Within r²SCAN+rVV10 with HSE06 band edges, an A15 W(110) contact to cubic Ge(110), fit 2 (remark: this method failed a lab check: a barrier's change between two metals on one substrate) is found to have an electron injection barrier of 0.601 eV and a hole injection barrier of 0.0697 eV. Experimentally, W on Ge has a Schottky barrier for electrons of 0.48 eV (300 K, n-type, highest reported value).
Within r²SCAN+rVV10 with HSE06 band edges, a hexagonal C(0001) contact to cubic K2Se(111) (remark: this method failed a lab check: a barrier's change between two metals on one substrate) is found to have an electron injection barrier of 2.54 eV and a hole injection barrier of 0.421 eV.
Within r²SCAN+rVV10 with HSE06 band edges, the IrO2(110)/MoSSe monolayer (Se side down) contact (remark: this method failed a lab check: a barrier's change between two contacts, against spectra) is found to have an electron injection barrier of 1.78 eV and a hole injection barrier of 0.168 eV.
Fd-3m MgCu2(100) on F-43m ZnS(110) was studied in r²SCAN+rVV10 with HSE06 band edges (remark: this method failed a lab check: a barrier's change between two metals on one substrate), where its electron injection barrier equals 1.22 eV and its hole injection barrier equals 2.18 eV.
Within r²SCAN+rVV10 with HSE06 band edges, a film of Fe(110) on HfGeO4(001) is found to have an electron injection barrier of 1.92 eV.
a H-phase Ti2AlN(0001) contact to rhombohedral Ba2NF(0001) was studied in r²SCAN+rVV10 with HSE06 band edges (remark: this method failed a lab check: a barrier's change between two metals on one substrate), where its electron injection barrier equals 0.514 eV and its hole injection barrier equals 1.32 eV.
Within r²SCAN+rVV10 with HSE06 band edges, an orthorhombic Cr3C2(001) contact to cubic CuI(110) (remark: this method failed a lab check: a barrier's change between two metals on one substrate) is found to have an electron injection barrier of 0.974 eV and a hole injection barrier of 1.58 eV.
Os on AlP(001) was studied in r²SCAN with HSE06 band edges (remark: this method failed a lab check: a barrier's change between two contacts on one III–V crystal; this method failed a lab check: a barrier's change between two nitrides or other such compounds on Si or Ge), where its electron injection barrier equals 0.590 eV and its hole injection barrier equals 1.67 eV.
a hexagonal NiAs(10-10) contact to tetragonal InGaP2(100) [zincblende (110)] was studied in r²SCAN+rVV10 with HSE06 band edges (remark: this method failed a lab check: a barrier's change between two metals on one substrate), where its electron injection barrier equals 0.966 eV and its hole injection barrier equals 0.815 eV.
a cubic HfC(100) contact to cubic ZnS(110), fit 2 was studied in r²SCAN+rVV10 with HSE06 band edges (remark: this method failed a lab check: a barrier's change between two metals on one substrate), where its electron injection barrier equals 1.54 eV and its hole injection barrier equals 1.87 eV.
Within r²SCAN with HSE06 band edges, Mo/InGaP2(001) (remark: this method failed a lab check: a barrier's change between two contacts on one III–V crystal; this method failed a lab check: a barrier's change between two nitrides or other such compounds on Si or Ge) is found to have an electron injection barrier of 0.989 eV and a hole injection barrier of 0.744 eV.
Within r²SCAN+rVV10 with HSE06 band edges, a face-centered cubic Pt(111) contact to trirutile ZnSb2O6(100) (remark: this method failed a lab check: a barrier's change between two metals on one substrate) is found to have an electron injection barrier of 0.438 eV and a hole injection barrier of 2.37 eV.
Within r²SCAN with HSE06 band edges, Sc/GaAs(110) (remark: this method failed a lab check: a barrier's change between two contacts on one III–V crystal; this method failed a lab check: a barrier's change between two nitrides or other such compounds on Si or Ge) is found to have an electron injection barrier of 0.385 eV and a hole injection barrier of 0.841 eV. Experiment gives Sc on GaAs a Schottky barrier for electrons of 0.71 eV (film, 1e+16 carriers per cm³, MOCVD-grown GaAs, metal deposited in UHV, I-V).
Fm-3m Pt(111) on Fm-3m K2Te(111) was studied in r²SCAN+rVV10 with HSE06 band edges (remark: this method failed a lab check: a barrier's change between two metals on one substrate), where its electron injection barrier equals 0.644 eV and its hole injection barrier equals 2.14 eV.
Within r²SCAN+rVV10 with HSE06 band edges, CoAl(110) on Sr-ended SrZrO3(101) (orthorhombic perovskite structure) is found to have an electron injection barrier of 1.45 eV.
a fcc Cu(111) contact to tetragonal ZnF2(110) was studied in r²SCAN+rVV10 with HSE06 band edges (remark: this method failed a lab check: a barrier's change between two metals on one substrate), where its electron injection barrier equals 1.61 eV and its hole injection barrier equals 4.54 eV.